We ran r2SCAN with HSE06 band edges on BaNbSbO6 (P-31c) (remark: only lower bounds) and found that its p-type doping limit above the VBM is 1.38 eV and its EC − EF at the n-type dopability limit is -0.40 eV.
When the tetragonal Ir₂Y₃ (110) surface (I4/mcm, No. 140) (Ir-terminated, with 4 Y beneath) is calculated with r²SCAN, the electron work function is 3.07 eV.
When the tetragonal CaCu₃Y₂ (001) surface (P4/mmm, No. 123) (Cu-terminated, with Y beneath) is calculated with r²SCAN, the electron work function is 4.25 eV.
We ran r²SCAN on the orthorhombic RuSiTi (110) surface (Ima2, No. 46) (terminated by a half-occupied layer of Ru, with Ti beneath) and found that its vertical relaxation of surface ruthenium (negative towards the centre of the slab) is -0.42 Å.
We ran HSE06 on a substitutionally disordered alloy of YVₓP₁₋ₓO₄ (x = 0.5) (I4₁/amd, No. 141) and found that its theoretical SOC-corrected band gap is 4.75 eV and its theoretical bandgap bowing coefficient b is 6.05 eV.
We ran HSE06 on a sulfur–copper defect pair (S_O–Cuᵢ) in baddeleyite-type HfO₂ (remark: a level of S_O–Cu_i may be missing) and found that its transition level (4+/2+) above Ev is 1.51 eV, its transition level (4+/2+) below Ec is 4.18 eV, its double donor level (2+/+) above Ev is 2.12 eV, its double donor level (2+/+) below Ec is 3.57 eV, its transition level (+/−) above Ev is 4.76 eV and its transition level (+/−) below Ec is 0.93 eV.
When a zirconium–vacancy defect pair (ZrIn–VO) in cubic In₂O₃ is calculated with HSE06, the M_tot (q = +3) is 0 μ_B, the M_tot (q = +2) is 1 μ_B and the M_tot (q = +1) is 0 μ_B.
We ran r2SCAN with HSE06 band edges on a copper-site vacancy (VCu) in hexagonal CuDy₃GeSe₇ (P6₃, No. 173) (remark: further charges may be stable; 4f levels left out) and found that its acceptor level (0/−) above Ev is 0.23 eV and its acceptor level (0/−) below Ec is 1.81 eV.